Simulation summary

HfTiFe3Sb2 (space group R3m) was studied in DFT-LDA, where its hole mass (harmonic mean over directions) equals 0.599 m_e.

CdTe (space group P42/mnm) (+2.25% shear strain between [001] and [110]) was studied in MVS, where its hole mass (harmonic mean over directions) equals 0.467 m_e. Experiment gives unstrained CdTe (zincblende, F-43m) a hole mass of 0.63 m_e (300 K).

BaCaHf2O6 (space group Fm-3m) (on the lattice of BaSrHf2O6) was studied in MS1 (remark: doubtful), where its hole mass (harmonic mean over directions) equals 1.293 m_e.

ScGa2AlN4 (space group Pmm2) was studied in r2SCAN meta-GGA (remark: doubtful), where its hole mass (harmonic mean over directions) equals 1.369 m_e.

Within MN15-L, HfPtS3Te (space group P3m1) (+3% uniaxial strain along [0001]) (remark: doubtful) is found to have a hole mass (harmonic mean over directions) of 3.265 m_e.

Within r2SCAN meta-GGA, Ba2TlVO6 (space group R-3) (remark: doubtful) is found to have a hole mass (harmonic mean over directions) of 0.786 m_e.

Within GGA-PBEsol, K3AuS2 (space group R32) is found to have a hole mass (harmonic mean over directions) of 2.205 m_e.

HIrS2 (space group Pmn21) was studied in TASK, where its hole mass (harmonic mean over directions) equals 0.310 m_e and its median energy of the optical transitions equals 3.865 eV.

Cu2B2S3Se (space group P1) was studied in GGA-PBEsol, where its hole mass (harmonic mean over directions) equals 0.463 m_e and its energy relative to the C2 order with 50% unlike pairs equals 3.382 meV/atom.

Within HSE06 hybrid DFT, Sr3Ga3Ge2TaO14 (space group P321) (+3% biaxial strain in the (0001) plane, other dimensions held) (remark: doubtful) is found to have a hole mass (harmonic mean over directions) of 3.182 m_e.

Within optPBE-vdW, SrScAgTe3 (space group C2/m) is found to have a hole mass (harmonic mean over directions) of 0.278 m_e and an energy relative to the P21/m structure of 45.98 meV/atom.

Within r²SCAN+D3(BJ), C14H12N2O4 (space group P-1) (+0.8% biaxial strain in the (001) plane) is found to have a hole mass (harmonic mean over directions) of 3.739 m_e, an energy relative to the unstrained cell of 0.014 meV/atom and a mean in-plane stress, positive in tension of 0.095 GPa.